Computed values

Formula	Space group	Method	Result
strontium silver iridium fluoride SrAgIrF6	P-31c, trigonal	r2SCAN shifted to the HSE06 gap with spin–orbit coupling	direct absorption onset at α = 1 μm⁻¹ 3.83 eV; calculated absorption onset relative to the band gap 0.38 eV; direct absorption onset at α = 10 μm⁻¹ 5.53 eV; α_dir(589 nm) 0.00 per μm; theoretical maximum power conversion efficiency of a 0.5 μm thick solar cell from direct absorption 0.4 %
beta-NH4CH2O2N	-	r2SCAN+rVV10	∂E_g/∂p 165 meV/GPa; calculated V(dE_g/dV) -4.11 eV; calculated a_V (lowest direct gap) -3.91 eV; hydrostatic bulk modulus 24.9 GPa
Zr2Ti3Ir intermetallic	R-3m, rhombohedral	r2SCAN meta-GGA	magnetic moment per atom 0.00 μ_B/atom
Mn24Fe5 intermetallic	Fmm2, orthorhombic	r2SCAN meta-GGA	heat of formation 0.12 eV atom⁻¹
MgRhAl5 intermetallic	P4/mmm, tetragonal	r2SCAN meta-GGA	D(E_F) 0.31 per eV per atom
Gd2Co17	R-3m	r2SCAN meta-GGA	number of 5d electrons per gadolinium atom in filled states 2.6; centroid of the occupied Gd 5d PDOS (E_F = 0) -2.87 eV; number of 4f electrons per gadolinium atom in filled states 7.0; centroid of the occupied Gd 4f PDOS (E_F = 0) -4.84 eV; number of 3d electrons per cobalt atom in filled states 7.7; centroid of the occupied Co 3d PDOS (E_F = 0) -2.90 eV
ScCoGa intermetallic	P-62m, hexagonal	r2SCAN meta-GGA	heat of formation -0.44 eV atom⁻¹
ZnCrO(AsO4)	Pnma	HSE06 hybrid DFT	calculated bandgap 3.47 eV
iron hafnium fluoride FeHf2F11	Ibam, orthorhombic	HSE06 hybrid DFT	calculated minimum direct band gap 5.07 eV; calculated E_g (with SOC) 5.06 eV
cesium mercury indium iodide CsHg2InI4	P1, triclinic	r2SCAN+rVV10	number of 5p electrons per cesium atom in filled states 6.0; mean energy of the filled cesium 5p states measured from the valence band edge -7.73 eV; number of 5d electrons per mercury atom in filled states 10; mean energy of the filled mercury 5d states measured from the valence band edge -4.41 eV; number of 5s electrons per indium atom in filled states 1.1; mean energy of the filled indium 5s states measured from the valence band edge -6.03 eV
Bi2TeO6	Cmce	r2SCAN meta-GGA	ΔE(VB1–VB2) 0.17 eV
potassium calcium chloride K4CaCl6	R-3c, rhombohedral	r2SCAN+rVV10	principal EFG component V_zz at the Ca site -0.058 ×10²¹ V/m²; η of the EFG at Ca 0.00; absolute value of the nuclear quadrupole coupling constant of calcium 0.057 MHz; frequency of the uppermost Ca NQR line 0.012 MHz; principal EFG component V_zz at the Cl site 1.33 ×10²¹ V/m²; η of the EFG at Cl 0.89
Pd4AuBi intermetallic	C2/m, monoclinic	r2SCAN meta-GGA	ε″ (interband, 3 eV) 11; ε″ (interband, 5 eV) 6.6
La3Mg2Au3Sn intermetallic	Amm2, orthorhombic	r2SCAN meta-GGA	mean atomic volume 25.3 Å³ per atom
mercury rhenium fluoride Hg2ReF6	Cmmm, orthorhombic	r2SCAN+rVV10	magnitude of m_s(Re) with SOC 0.88 μB
yttrium cobalt telluride Y4CoTe	Pnma, orthorhombic	r2SCAN meta-GGA	mean atomic volume 26.3 Å³ per atom